{"formula": "Ag3O", "sg": "P-31m", "xc": "r2SCAN+rVV10, from the optical spectrum", "Drude plasma energy ħω_p [eV]": 1.92}
{"formula": "monoclinic VBe₂O₃F₃", "sg": "P2₁, No. 4", "xc": "r²SCAN", "total (electronic + ionic) dielectric constant": 5.3}
{"formula": "trigonal Mo₂ScRbO₈", "sg": "P3̄m1, No. 164", "xc": "r²SCAN", "average volume per atom [Å³/atom]": 18.4}
{"formula": "YSb2O4I", "sg": "P4/mmm", "xc": "G0W0 with spin-orbit coupling", "theoretical E_gap [eV]": 1.71}
{"formula": "NbOBr2", "sg": "C2", "case": "gap: HSE06, wavelength: 473, thickness: 500", "xc": "r2SCAN+D4 with independent particles and HSE06's gap", "IPA optical dielectric constant": 5.49}
{"formula": "orthorhombic GeB₄O₇", "sg": "Pmn2₁, No. 31", "xc": "r²SCAN", "ρ_calc [g/cc]": 3.81, "signed distance to the hull of all other phases (positive above) [meV/atom]": 33, "E_coh [eV per atom]": 6.36}
{"formula": "tetragonal lead fluoroberyllate", "sg": "I4̄2m, No. 121", "xc": "r²SCAN", "ε_∞ (r2SCAN)": 2.63}
{"formula": "chalcopyrite Ga₀.₅Al₀.₅As", "sg": "I4̄2d, No. 122", "xc": "the Wannier-Mott model (on r2SCAN's masses and permittivity)", "exciton radius in the hydrogenic Wannier-Mott model [Å]": 79.8, "E_b (Wannier-Mott) [eV]": 0.009}
{"formula": "ScTi2VC4", "sg": "R-3m", "xc": "r²SCAN", "average volume per atom [Å³/atom]": 10.3}
{"formula": "orthorhombic Ta₃Pb₂FrO₁₀", "sg": "Amm2, No. 38", "xc": "r²SCAN", "remark": "or more", "largest principal value of the conduction-band effective mass tensor [m₀]": 50}
{"formula": "cubic PdNa₁₆O₇", "sg": "Fm3̄m, No. 225", "case": "gap: G0W0", "xc": "the Bethe-Salpeter equation (on r2SCAN's bands, from G0W0's gap)", "theoretical optical gap (first bright exciton, based on the G₀W₀ band gap) [eV]": 2.33}
{"formula": "cubic AlNaCs₂Br₆", "sg": "Fm3̄m, No. 225", "xc": "r2SCAN+U", "average volume per atom [Å³/atom]": 32.4}
{"formula": "cubic ordered K₀.₅Li₀.₅Br", "sg": "Fd3̄m, No. 227", "xc": "G₀W₀@r2SCAN", "theoretical direct–fundamental quasiparticle gap difference (G₀W₀, electron–hole interaction neglected) [eV]": 0.00}
{"formula": "PdCu3Zn4", "sg": "Im-3m", "xc": "r²SCAN", "photon-energy span of the optically clear window above the lowest-lying plasmon mode [eV]": 0.00, "width of the photon-energy range with indefinite permittivity [eV]": 0.00, "chroma C*": 47, "lightness L*": 94, "CIE a*": -11, "CIELAB yellow-blue coordinate b*": 45}
{"formula": "hexagonal AlMgB₄", "sg": "P6/mmm, No. 191", "xc": "linear response in r2SCAN", "total EPC strength": 0.25}
{"formula": "tetragonal AgRaTeF", "sg": "P4/nmm, No. 129", "xc": "r2SCAN+rVV10", "magnetic moment per atom [μB per atom]": 0.00}